Computed values

When polar orthorhombic (Pca21) Hf0.5Zr0.5O2 with Lu on 6.25% of the cation sites and compensating vacancies on 1.56% of the O sites ((001) film at 0% biaxial strain, one quasi-random Hf15Zr15Lu2O63 cell, uniform polarization reversal with oxygen crossing the cation planes, through Pbcm) is calculated with r2SCAN+rVV10 (remark: not checked against measurements), the switching barrier Eb is 153.9 meV per formula unit, the energy of the switched state referenced to the as-built state, dopants staying on the same sites is 3.0 meV per formula unit and the ½ΔP on switching, c-axis component is 66.6 μC/cm².

We ran LDA on ferroelectric orthorhombic Hf0.5Zr0.5O2 (space group Pca21) with 1.56% of the anion sites occupied by N and 1.56% by F (0 GPa, one Hf16Zr16O62NF quasirandom supercell, spatially uniform +P to −P switching, cross-plane oxygen motion through Pbcm) (remark: not checked against measurements) and found that its switching barrier Eb is 145.4 meV per formula unit, its energy of the switched state referenced to the as-built state, dopants staying on the same sites is 2.4 meV per formula unit and its ½ΔP on switching, c-axis component is 66.2 μC/cm².

When polar orthorhombic (Pca21) HfO2 with Nd on 6.25% of the cation sites and compensating vacancies on 1.56% of the O sites ((111) film at +2% biaxial strain, one quasi-random Hf30Nd2O63 cell, uniform polarization reversal through the tetragonal structure) is calculated with HSE06 on r2SCAN+rVV10 geometries (remark: not checked against measurements; the tetragonal structure is no minimum here, so the path may pass by others), the switching barrier Eb is 59.0 meV per formula unit.